Computed values

Sn2Ge4Te5S (Pm, monoclinic)
functional: TM
remark: doubtful: it includes the strain energy of another functional's geometry
energy relative to the composition-weighted average of SnGe2Te3 and SnGe2S3 in their P21/m forms: 0.031 meV per atom